Calculated properties

Calculations on an O atom (bonded to 4 Zn; 3.31 Å from the defect) at an O vacancy holding two H (charge 0; as two H on metals; the missing O was bonded to 4 Zn; nearest metals Zn at 1.7 Å, Zn at 2.0 Å, Zn at 2.1 Å, Zn at 2.6 Å and In at 3.1 Å) in amorphous InZnO_x (In/Zn = 1/5) with LAK on r2SCAN geometries (remark: such values missed their lab check; a learned potential made the glass) yield a quadrupole coupling C_Q of ¹⁷O of 2.46 MHz.

With LAK on r2SCAN geometries, we obtain for an O atom (bonded to 1 In, 1 Ga and 2 Zn; 3.66 Å from the defect) at interstitial H (charge -1; as a hydroxyl; nearest metals In at 2.4 Å, In at 2.6 Å, Zn at 2.6 Å, Zn at 2.8 Å and Ga at 2.9 Å) in a-InGaZnO4 (cooling rate 270 K/ps) (remark: such values missed their lab check; a learned potential made the glass; it may ionize in a larger cell; metals trap two of the electrons, and in HSE06 such forms are almost never as stable as charge +1; includes a lasting rearrangement of the glass) a quadrupole coupling C_Q of ¹⁷O of -2.35 MHz.

With LAK on r2SCAN geometries, we obtain for an O atom (bonded to 2 In and 2 Zn; 2.91 Å from the defect) at an O vacancy (charge +2; the missing O was bonded to 1 In and 2 Zn; nearest metals Zn at 2.1 Å, Zn at 2.1 Å, In at 2.5 Å, In at 3.4 Å and Zn at 3.5 Å) in amorphous InZnO_x (In/Zn = 1/1) (remark: such values missed their lab check; a learned potential made the glass) a quadrupole coupling C_Q of ¹⁷O of 1.95 MHz.

Calculations on an O atom (bonded to 1 Ga and 2 Zn; 2.40 Å from the defect) at an O vacancy holding two H (charge 0; as two H on metals; the missing O was bonded to 1 Ga and 3 Zn; nearest metals Ga at 1.6 Å, Zn at 2.1 Å, Zn at 2.2 Å, Zn at 2.7 Å and Zn at 3.4 Å) in amorphous In-Ga-Zn oxide (In:Ga:Zn = 1:3:6) with HSE06 on r2SCAN geometries (remark: such values missed their lab check; a learned potential made the glass) yield a quadrupole coupling C_Q of ¹⁷O of 6.19 MHz.

With HSE06 on r2SCAN geometries, we obtain for an O atom (bonded to 2 In, 1 Ga and 1 Zn; to 1 In, 1 Ga and 1 Zn without the defect; 2.71 Å from the defect) at an O vacancy (charge +2; the missing O was bonded to 1 In and 2 Ga; nearest metals Ga at 1.7 Å, In at 2.3 Å, Ga at 2.9 Å, Ga at 3.0 Å and In at 3.5 Å) in amorphous In-Ga-Zn oxide (In:Ga:Zn = 3:2:1) (remark: such values missed their lab check; a learned potential made the glass; the sign means little, as η is near 1) a quadrupole coupling C_Q of ¹⁷O of 4.66 MHz.

With DFT-r2SCAN, we obtain for an O atom (bonded to 3 In and 1 Zn at 1.94 to 2.23 Å) in amorphous InZnO_x (In/Zn = 2/1) (quenched structure 5, no defects) (remark: such values missed their lab check; a learned potential made the glass) a quadrupole coupling C_Q of ¹⁷O of -1.53 MHz and a field-gradient asymmetry η of 0.69.

Calculations on an O atom (bonded to 3 Ga; 2.07 Å from the defect) at an O vacancy holding two H (charge +2; as one H on metal and a hydroxyl; the missing O was bonded to 3 Ga; nearest metals Ga at 1.9 Å, Ga at 1.9 Å, Ga at 3.1 Å, Ga at 3.8 Å and Ga at 3.9 Å) in amorphous InGaO_x (In/Ga = 1/5) with DFT-r2SCAN (remark: such values missed their lab check; a learned potential made the glass) yield a quadrupole coupling C_Q of ¹⁷O of 2.56 MHz and a field-gradient asymmetry η of 0.67.

Calculations on an O atom (bonded to 4 In; 3.92 Å from the defect) at interstitial H (charge -1; as H on metal; nearest metals In at 1.9 Å, In at 2.0 Å, Zn at 2.5 Å, In at 3.0 Å and In at 3.6 Å) in amorphous In-Ga-Zn-O (In:Ga:Zn = 10:1:1) with DFT-r2SCAN (remark: such values missed their lab check; a learned potential made the glass; usually not the lowest form at this charge) yield a quadrupole coupling C_Q of ¹⁷O of 2.76 MHz and a field-gradient asymmetry η of 0.77.